According to r2SCAN+rVV10, trigonal CaO2H2(0001) on a trigonal SrMg2N2(0001) substrate has a work of separation of 1.73 J/m², a shortest distance across of 1.03 Å and an interface dipole of -0.445 eV.
At the r2SCAN+rVV10 level, cubic CdF2(110) on a chalcopyrite CaGeN2(001) substrate, fit 2 shows a work of separation of 1.55 J/m², a shortest distance across of 1.89 Å and an interface dipole of -0.555 eV.